DFT results

Task: estimate the transition-state theory on RPBE//r2SCAN+rVV10 result for the reaction H2(g) + Cl* → H* + HCl(g) (exchange with a surface group; the two bonds swap partners) at a surface Si atom on chlorine-covered silicon (110) surface (cell cross-section 1.25 nm² parallel to the surface) (remark: not checked against measurements; a higher saddle may lie on the way; includes the strain of a crowded layer).
Answer: log10 r (r in s⁻¹ per free site), from the gas phase at 1 Torr and 400 °C -11.3, log10 r (r in s⁻¹ per free site), from the gas phase at 1 Torr and 600 °C -7.8, log10 r (r in s⁻¹ per free site), from the gas phase at 1 Torr and 800 °C -5.6 and log10 r (r in s⁻¹ per free site), from the gas phase at 1 Torr and 1000 °C -4.0

Task: estimate the transition-state theory on HSE06-D3(BJ)//r2SCAN+rVV10 result for the etch step CF3I(g) → CF2 (on 1 N) + F (on 1 Si) + I (on 1 Si) (CF3I breaking its C-I bond) on unpassivated β-Si$_{3}$N$_{4}$ (0001) surface (computational cell spanning 1.50 nm² in the surface plane) (remark: not checked against measurements; the surface is metastable, as it has a lower form).
Answer: log₁₀ of the barrier-crossing rate (s⁻¹ per free site) from the gas phase at 600 °C and 1 Torr -1.2, common logarithm of the rate coefficient in s⁻¹ for crossing the barrier from the adsorbed state at 25 °C -16.1, common logarithm of the rate coefficient in s⁻¹ for crossing the barrier from the adsorbed state at 250 °C -3.6 and common logarithm of the rate coefficient in s⁻¹ for crossing the barrier from the adsorbed state at 600 °C 3.1

Task: estimate the transition-state theory on RPBE//r2SCAN+rVV10 result for the etch step (*O)2SiF2 + CH3F(g) → (*O)SiF3 + *OCH3 (CH3F breaking the Si-O back bond; once the site has reacted with 1 HF) on F-terminated α-cristobalite SiO$_{2}$(101) (4.9 F nm⁻²) (computational cell spanning 1.63 nm² in the surface plane) (remark: r2SCAN+rVV10 missed its lab check on barriers).
Answer: log₁₀ of the barrier-crossing rate (s⁻¹ per free site) from the gas phase at 25 °C and 1 Torr -48.2, log₁₀ of the barrier-crossing rate (s⁻¹ per free site) from the gas phase at 250 °C and 1 Torr -26.7 and log₁₀ of the barrier-crossing rate (s⁻¹ per free site) from the gas phase at 600 °C and 1 Torr -15.0

Task: estimate the transition-state theory on RPBE//r2SCAN+rVV10 result for the reaction SiH2Cl2(g) → SiHCl2* + H* (dissociative adsorption) at the two atoms of one dimer (bare Si and bare Si) on bare Si$_{0.5}$Ge$_{0.5}$(001)-2×1 surface (cell cross-section 2.46 nm² parallel to the surface) (remark: r2SCAN+rVV10 missed its lab check on barriers; one random arrangement of the alloy).
Answer: log10 r (r in s⁻¹ per free site), from the gas phase at 1 Torr and 400 °C -2.3, log10 r (r in s⁻¹ per free site), from the gas phase at 1 Torr and 600 °C -1.4, log10 r (r in s⁻¹ per free site), from the gas phase at 1 Torr and 800 °C -0.8 and log10 r (r in s⁻¹ per free site), from the gas phase at 1 Torr and 1000 °C -0.4